At the optB88-vdW//rev-vdW-DF2 level, the reaction Rh(EtCp)(cod)* → Rh(cyclo[C(CHCH3)CHCHCHCH])(cod)* + H* on Rh(211) (cod: 1,5-cyclooctadiene) (remark: the same calculation in rev-vdW-DF2 missed its lab check; an adsorbate's ring lies on the surface, and has nearly left its metal) shows an activation barrier from the adsorbed reactant of 0.58 eV. At the HISS level, Ge on Ga's site next to Li on Ga's site in wurtzite GaN (space group P63mc) (net spin 1 μB at charge 0 and 0 μB at charge -1) shows a mass-weighted displacement ΔQ between the charge states (0/-1) of 1.95 amu^½ Å and a largest displacement of an atom between the charge states (0/-1) of 0.26 Å.